Calculations on gaseous TeCl (name: tellurium monochloride) with B2GP-PLYP-D3(BJ)//ωB97X-D3(BJ) (remark: not checked against measurements) yield an ionisation energy (vertical) of 8.84 eV, an adiabatic ionisation energy of 8.81 eV, a vertical electron affinity EA_v of 2.11 eV and a vertical detachment energy of the anion of 2.30 eV.

Calculations on HfGa [Pbcm, #57] (r²SCAN geometry, cell setting with c < b < a) with LAK + Boltzmann transport with a constant mean free path (remark: the same calculation in r2SCAN missed its lab check; so anisotropic that a polycrystal's value can lie far from the mean) yield an ordinary RH (B ∥ a, B → 0, 295 K) of -3.76 ×10⁻¹⁰ m³/C, an ordinary RH (B ∥ b, B → 0, 295 K) of -1.08 ×10⁻¹⁰ m³/C, a weak-field ordinary Hall constant at 295 K for a c-axis field (positive if hole-like) of -9.60 ×10⁻¹⁰ m³/C and an ordinary ⟨RH⟩ (295 K, B → 0, orientation average) of -4.81 ×10⁻¹⁰ m³/C.

With r2SCAN+rVV10, we obtain for the reaction Hf(OtBu)4 → Hf(OtBu)3* + OtBu* (Hf(OtBu)4 = tetrakis(tert-butoxo)hafnium) on pristine Pt(111) (1.67 nm² surface unit cell) (remark: this method missed its lab check on barriers; its electronic state is in doubt; the saddle may be that of another motion) a ΔE‡ (from the adsorbed state) of 0.90 eV and a transition-state level, with the zero of energy at the separated reactants of -1.89 eV.

With optB88-vdW//rev-vdW-DF2, we obtain for SiH3CH2CHCH2* on the Si-terminated RhSi(011) surface (MnP structure type, axes b < a < c) (remark: the same calculation in rev-vdW-DF2 missed its lab check on binding energies) a harmonic Gibbs free energy of adsorption at 10 Pa and 200 °C of 0.30 eV, a harmonic Gibbs free energy of adsorption at 10 Pa and 300 °C of 0.59 eV and a harmonic Gibbs free energy of adsorption at 10 Pa and 400 °C of 0.88 eV.

Calculations on [Fe(NH2OH)2(H2O)4]³⁺ in aqueous solution (octahedral, sextet, ligand bound by 2 O on N, protonated at amine N ×2; ligand, in any protonation state: hydroxylamine) with B3LYP-D4/C-PCM with no outer waters yield an oxygen–hydrogen bond length for the most positive hydrogen of 0.973 Å, a zero-point energy (ZPE) of 492.4 kJ mol⁻¹ and a number of atoms coordinated to Fe of 6.

With transition-state theory on r2SCAN+rVV10, we obtain for the reaction O-H* + Ru(EtCp)2 → O-Ru(EtCp)* + EtCpH (Ru(EtCp)2 = bis(ethylcyclopentadienyl)ruthenium) on OH-terminated amorphous HfO2 (6.7 OH nm⁻²) (A = 1.19 nm², P = 10 Pa) (remark: this method missed its lab check on sticking probabilities; one patch of a glass that a learned potential made) a log10 of the reverse rate constant in s⁻¹ at 250 °C of 6.2 and a log10 of the reactive sticking coefficient at 250 °C of -13.0.

With DFT (r2SCAN), we obtain for an extra Cu atom in amorphous Si2N2O (mean over cells' lowest sites) (remark: not checked against measurements; a learned potential made the glass; the guest binds to a flaw of the glass in some cells; inside a band) a (+2/+1) defect level above the top of the valence band of -0.64 eV.

Calculations on a lone Ru adatom on F/Si(111) with every first-layer Si atom bearing one F with rev-vdW-DF2 (remark: the same calculation in r2SCAN+rVV10 missed its lab check on barriers; it lies within the top layers, so is no ordinary adatom; an idealized termination) yield a hopping diffusion barrier E_hop along the lowest-barrier direction of 1.795 eV.